Task: estimate the HSE06 hybrid DFT result for interstitial Zn in alpha-Si3N4 [P31c] (with the pure elements as reservoirs) (remark: a lower state may be missing; not checked against measurements).
Answer: formation energy with the Fermi level at midgap 3.56 eV, lowest-formation-energy charge state at midgap 1 e, ΔE_f(q = +2) with the Fermi energy at the VBM -2.25 eV, ΔE_f(q = +1) with the Fermi energy at the VBM 0.49 eV and ΔE_f(q = 0) with the Fermi energy at the VBM 3.93 eV

Q: What does HSE06 hybrid DFT give for interstitial Pd in zinc-blende GeSi [F-43m] (with the pure elements as reservoirs) (remark: a lower state may be missing; a hybrid suits this metal reservoir poorly; not checked against measurements)?
A: The formation energy with the Fermi level at midgap is 0.58 eV, the lowest-formation-energy charge state at midgap is 0.00 e and the ΔE_f(q = 0) with the Fermi energy at the VBM is 0.58 eV.

Q: What does HSE06 hybrid DFT give for In on Al's site in YAl3N4 [Cm] (an ordered alloy, on the 2a site with 4 N neighbours at a mean 1.96 Å, with the pure elements as reservoirs) (remark: a lower state may be missing; not checked against measurements)?
A: The formation energy with the Fermi level at midgap is 2.52 eV, the lowest-formation-energy charge state at midgap is 0.00 e, the ΔE_f(q = 0) with the Fermi energy at the VBM is 2.52 eV and the ΔE_f(q = -2) with the Fermi energy at the VBM is 9.71 eV.

Task: estimate the HSE06 hybrid DFT result for a boron dopant on an oxygen site in monoclinic ZrO2 (4e site, 3×Zr + 1×O coordination, d_avg = 2.21 Å, μ_i = μ_i(pure element)) (remark: an unsure finite-size correction; not checked against measurements).
Answer: formation energy with the Fermi level at midgap 3.03 eV, lowest-formation-energy charge state at midgap 5 e and ΔE_f(q = +5) with the Fermi energy at the VBM -10.14 eV

Q: What does r2SCAN with HSE06 band edges give for a carbon dopant on a gallium site in monoclinic Ga2O3 (4i Wyckoff site, 4 O neighbours, mean distance 1.85 Å, chemical potentials set to the elemental phases) (remark: not checked against measurements)?
A: The formation energy with the Fermi level at midgap is 3.18 eV and the lowest-formation-energy charge state at midgap is 1 e.

Task: estimate the r2SCAN+rVV10 with HSE06 band edges result for a tungsten dopant on a molybdenum site in α-MoTe2 (chemical potentials referenced to the elemental phases) (remark: not checked against measurements).
Answer: formation energy with the Fermi level at midgap 0.65 eV and lowest-formation-energy charge state at midgap 0.00 e

Q: What does r2SCAN with HSE06 band edges give for the magnesium interstitial in c-BN (chemical potentials referenced to the elemental phases) (remark: a lower state may be missing; not checked against measurements)?
A: The formation energy with the Fermi level at midgap is 13.18 eV and the lowest-formation-energy charge state at midgap is 2 e.

Q: What does rev-vdW-DF2 with HSE06 band edges give for F on O's site in ferroelectric LiTaO3 [R3c] (with the pure elements as reservoirs) (remark: not checked against measurements)?
A: The formation energy with the Fermi level at midgap is -1.29 eV and the lowest-formation-energy charge state at midgap is 1 e.

Task: estimate the HSE06 hybrid DFT result for As on Hf's site in HfZrO4 [P-1] (an ordered alloy, with the pure elements as reservoirs) (remark: a hybrid suits this metal reservoir poorly; not checked against measurements).
Answer: formation energy with the Fermi level at midgap 8.24 eV, lowest-formation-energy charge state at midgap -1 e, ΔE_f(q = +1) with the Fermi energy at the VBM 6.25 eV and ΔE_f(q = -1) with the Fermi energy at the VBM 10.97 eV

Q: What does rev-vdW-DF2 with HSE06 band edges give for a tin dopant on an arsenic site in AlAs (chemical potentials referenced to the elemental phases) (remark: not checked against measurements)?
A: The formation energy with the Fermi level at midgap is 2.51 eV and the lowest-formation-energy charge state at midgap is -1 e.

Task: estimate the rev-vdW-DF2 with HSE06 band edges result for a hafnium dopant on a titanium site in tetragonal TiBaO3 (chemical potentials referenced to the elemental phases) (remark: the perfect host is probably unstable at 0 K; not checked against measurements).
Answer: formation energy with the Fermi level at midgap -0.84 eV and lowest-formation-energy charge state at midgap 0.00 e

Q: What does HSE06 hybrid DFT give for a substitutional fluorine dopant in Si (chemical potentials referenced to the elemental phases) (remark: not checked against measurements)?
A: The formation energy with the Fermi level at midgap is 0.19 eV, the lowest-formation-energy charge state at midgap is 0.00 e, the ΔE_f(q = +1) with the Fermi energy at the VBM is -0.27 eV, the ΔE_f(q = 0) with the Fermi energy at the VBM is 0.19 eV and the ΔE_f(q = -1) with the Fermi energy at the VBM is 1.11 eV.

Q: What does rev-vdW-DF2 with HSE06 band edges give for a cerium dopant on a titanium site in rutile TiO2 (chemical potentials referenced to the elemental phases) (remark: not checked against measurements)?
A: The formation energy with the Fermi level at midgap is 0.62 eV and the lowest-formation-energy charge state at midgap is 0.00 e.

Task: estimate the rev-vdW-DF2 with HSE06 band edges result for Y on Mg's site in MgO [Fm-3m] (with the pure elements as reservoirs) (remark: not checked against measurements).
Answer: formation energy with the Fermi level at midgap -0.30 eV and lowest-formation-energy charge state at midgap 1 e

Q: What does rev-vdW-DF2 with HSE06 band edges give for a substitutional carbon dopant in Ge (chemical potentials referenced to the elemental phases) (remark: an unsure finite-size correction; not checked against measurements)?
A: The formation energy with the Fermi level at midgap is 2.01 eV and the lowest-formation-energy charge state at midgap is 0.00 e.

Q: What does HSE06 hybrid DFT give for Ni on Al's site in InAl7N8 [Cm] (an ordered alloy, on the 2a site with 4 N neighbours at a mean 1.91 Å, with the pure elements as reservoirs) (remark: a hybrid suits this metal reservoir poorly; not checked against measurements)?
A: The formation energy with the Fermi level at midgap is 4.06 eV, the lowest-formation-energy charge state at midgap is -1 e, the ΔE_f(q = +1) with the Fermi energy at the VBM is 4.35 eV, the ΔE_f(q = 0) with the Fermi energy at the VBM is 4.48 eV, the ΔE_f(q = -1) with the Fermi energy at the VBM is 6.34 eV and the ΔE_f(q = -2) with the Fermi energy at the VBM is 10.71 eV.